BaSrTl4S4 (P2/m) | HSE06 (remark: doubtful: it includes the strain energy of another functional's geometry) | BaTl2S2–SrTl2S2 mixing energy (R-3m endmembers as reference): 4.082 meV/atom